1. bare Cu(111) surface relative to amorphous Al$_{2}$O$_{3}$ with 7.2 OH nm⁻², initial uptake of HfCl4 after the inhibitor 3-hexyne (100 Pa; a full layer wherever it stays), precursor partial pressure 10 Pa: transition-state theory on rev-vdW-DF2//r2SCAN+rVV10 (no better than guessing on published processes) (remark: this method missed its lab check on sticking probabilities; first steps on ideal surfaces, not a film's selectivity; one patch of a glass that a learned potential made; the limits are for a further step that takes 1 s or no time; the slab has a lower form; this approach missed its lab check on selectivity; uptake on Al2O3 may be too high; uptake on Cu(111) is rough) lower bound on log10 of the ratio of uptake rates, Cu(111) to Al$_{2}$O$_{3}$, at 150 °C -8.8, lower bound on log10 of the ratio of uptake rates, Cu(111) to Al$_{2}$O$_{3}$, at 250 °C -13.7, lower bound on log10 of the ratio of uptake rates, Cu(111) to Al$_{2}$O$_{3}$, at 350 °C -11.1, upper limit of the log10 uptake-rate ratio Cu(111)/Al$_{2}$O$_{3}$ at 150 °C 0.0, upper limit of the log10 uptake-rate ratio Cu(111)/Al$_{2}$O$_{3}$ at 250 °C -2.5, upper limit of the log10 uptake-rate ratio Cu(111)/Al$_{2}$O$_{3}$ at 350 °C -0.1